First-principles data

With SCAN+rVV10, we obtain for Bi on the Al site in AlC2Ta3 MAX phase (1 in 8) (remark: doubtful: it includes the strain energy of another functional's geometry) a substitutional energy of 2.52 eV.

With r2SCAN+D3(BJ), we obtain for a neutral S antisite on the Se site (site 2 of 3) in Pt2S3Se3Ta (space group P3m1, No. 156) (36-atom cell, from the pure elements) an E_form of -0.44 eV.

With SevenNet-0 (machine-learned potential), we obtain for a neutral Co antisite on the Pt site (site 1 of 5) in Mo-Co-Pt compound MoCoPt14 (space group P4/mmm, No. 123) (32-atom cell, from the pure elements) an E_form of -0.33 eV.

With rVV10, we obtain for N2H3I3 (space group P21/m) (remark: doubtful) a theoretical widest DOS gap near the Fermi level E_F of 0.546 eV.

Calculations on the Ta-Nb compound Ta10Nb (space group C2/m, No. 12) with SevenNet-l3i5 (machine-learned potential) (remark: without LO-TO splitting) yield a highest phonon wavenumber at q = 0 (without LO–TO splitting) of 169 cm-1.

With PBEsol+DMFT, we obtain for CN2Ti2V (space group I4/mmm, No. 139) a highest long-lived on-site d-electron moment in the paramagnetic (PM) phase of 0.314 μ_B and a highest instantaneous on-site magnetic moment of the d electrons of 1.791 μ_B.

Calculations on the (110) surface of palladium telluride Pd4Te (space group P-42_1c, No. 114) (11.4 Å film) with r2SCAN+SOC yield an E_vac − E_F of 4.59 eV.

Calculations on the (110) surface of Ca-Au-Zn compound Ca5AuZn4 (space group P4/mmm, No. 123) (10.2 Å film) with r2SCAN yield an E_vac − E_F of 2.99 eV.

Calculations on Mg on the Zr site (site 1 of 4) in zirconium telluride Zr5Te6 (space group P-3m1, No. 164) (1 in 15) with r2SCAN yield a length of lattice vector a of 12.00 Å, a unit cell dimension c of 7.012 Å, a ⟨d⟩ from the doped site to its 6 NNs of 2.981 Å and a ΔV/V (per-atom volumes) of 1.064 %.

Calculations on In substituting for Pt (site 1 of 2) in SnPt3Se8 (space group P-3m1) (1 in 9) with r2SCAN+D3(BJ) yield a length of lattice vector a of 3.768 Å, a unit cell dimension c of 21.97 Å, a ⟨d⟩ from the doped site to its 6 NNs of 2.717 Å and a ΔV/V (per-atom volumes) of 0.880 %.

Calculations on the Mn-Fe-Co-Ni compound Mn3Fe9CoNi2 (space group Cm, No. 8) with HSEsol yield a density of states within about 0.4 eV of the Fermi energy of 0.440 states/eV per atom, a spin polarisation of the electronic states near the Fermi level of -53.83 % and a highest spin magnetic moment among all atomic sites of 3.403 μ_B.

With rVV10, we obtain for Au on the Ru site (site 2 of 3) in Ru-Ni-Al compound Ru5NiAl6 (space group P4/mmm, No. 123) (1 in 20) a density of states within about 0.4 eV of the Fermi energy of 0.596 states/eV per atom.

Calculations on the strontium zinc oxide SrZnO2 (space group P3_121, No. 152) with MACE-MPA-0+D3(BJ) (machine-learned potential) yield a modulus of rigidity (Hill average) of 28.96 GPa, an isotropic Young's modulus in the Voigt–Reuss–Hill (VRH) scheme of 78.83 GPa, an elastic stiffness coefficient c11 of 139.9 GPa, an elastic stiffness coefficient c12 of 88.42 GPa, an elastic stiffness coefficient c13 of 68.72 GPa and an elastic stiffness coefficient c33 of 124.4 GPa.

With PBEsol, we obtain for the La-Ir-Sn compound La5Ir2Sn (space group Fmmm, No. 69) a density of states within about 0.4 eV of the Fermi energy of 0.939 states/eV per atom.

Calculations on the neutral Sr vacancy in strontium palladium antimonide SrPdSb (space group I4_1md, No. 109) (30-atom cell) with r2SCAN+SOC yield a density of states within about 0.4 eV of the Fermi energy of 0.494 states/eV per atom.

With HSE06, we obtain for the Pt-Cu compound PtCu3 (space group C2/m, No. 12) a density of states within about 0.4 eV of the Fermi energy of 0.199 states/eV per atom.

With PBEsol, we obtain for CoCuSnBi (space group P3m1) a minimum optical phonon frequency ω_min at the Γ point (imaginary modes negative) of 115.4 cm-1.

Calculations on Ce5Fe2B6 (space group R-3m) with HISS (remark: doubtful: this method may have relaxed the cell to another structure than the given one) yield a density of states within about 0.4 eV of the Fermi energy of 0.478 states/eV per atom.

With r2SCAN, we obtain for a neutral Sc vacancy (3-fold site) in Sc3C2Sb (space group P63/mmc) (36-atom cell, from the pure elements) an E_form of 6.23 eV.

Calculations on Ca4Nb4SnGe3 (space group Amm2) with HSE06 (remark: doubtful: it includes the strain energy of another functional's geometry) yield an enthalpy of mixing ΔH_mix from the I4/mmm end members CaNbGe and CaNbSn of 6.899 meV/atom.

With PBEsol, we obtain for GeIn2STe2(100) (space group I4mm, No. 107) (8.4 Å film) a theoretical band-gap energy of 0.00 eV.

Calculations on the (010) surface of Ca-In compound Ca2In (space group Pnma, No. 62) (5.3 Å film) with r2SCAN yield a density of states within about 0.2 eV of the Fermi energy of 0.610 states/eV per atom.

With r2SCAN, we obtain for Se on the Cl site in cesium yttrium tin chloride CsYSnCl6 (space group P312, No. 149) (5.56% Se) a cell spin magnetic moment of 1 μ_B and a highest spin magnetic moment among all atomic sites of 0.257 μ_B.

Calculations on AlAsGaInSb2 (space group P1, No. 1) with HSE12 (remark: doubtful: it includes the strain energy of another functional's geometry) yield an enthalpy of mixing ΔH_mix from the Cm end members Ga2AlAsSb2 and In2AlAsSb2 of -4.848 meV/atom.

With AM05, we obtain for the neutral Nb vacancy in NbO8ScSi2 (space group I-4, No. 82) (48-atom cell, from the pure elements) (remark: doubtful: it includes the strain energy of another functional's geometry) an E_form of 16.60 eV.

Calculations on the (10-10) surface of LuIrAl (space group P-62m) (12.0 Å film) with TASK yield a theoretical band-gap energy of 0.00 eV.

Calculations on the (100) surface of U2W (space group I4/mmm) (5.1 Å film) with r2SCAN yield an E_vac − E_F of 3.22 eV.

With PBEsol, we obtain for the neutral Si vacancy in Ge2N8Si3Sn (space group R3m, No. 160) (28-atom cell, from the pure elements) an E_form of 9.77 eV.

With HISS, we obtain for the neutral Mg vacancy (next to 4 Mg and 12 Ni) in Mg-Ni-Sn compound Mg3Ni8Sn (space group Cm, No. 8) (36-atom cell) a density of states within about 0.4 eV of the Fermi energy of 0.518 states/eV per atom.

With SCAN+rVV10, we obtain for Pb on the Al site in AlNO2Zn2 (space group Cmc2_1, No. 36) (1 in 6) a cell spin magnetic moment of 0.926 μ_B and a highest spin magnetic moment among all atomic sites of 0.196 μ_B.

Calculations on the (10-11) surface of Ir-Zn compound Ir3Zn2 (space group R-3m, No. 166) (9.4 Å film) with HSE06 (remark: doubtful: it includes the strain energy of another functional's geometry) yield a surface energy γ of 2.37 J/m^2.

With PBEsol, we obtain for the (001) surface of Pd-Ag-Zn compound Pd8AgZn2 (space group Immm, No. 71) (11.9 Å film) an E_vac − E_F of 5.05 eV.